* ordered Sn0.25Si0.25Ge0.5 (11-20) surface in R3m, No. 160, 4.2 Å film with H-terminated surfaces: rev-vdW-DF2 electron affinity (EA) 3.43 eV
* Sn2PbO3 in P21/m, No. 11, 2D sheet, layer count 2: r²SCAN+rVV10 electron affinity (EA) 3.07 eV
* Na2LiRh3O6 in C2/m, (010) surface, 14.1 Å film: revPBE electron affinity (EA) 3.18 eV
* LaNaOSe (11-20) surface in R3m, No. 160, film 8.0 angstroms in thickness: PBE+D3 electron affinity (EA) 1.78 eV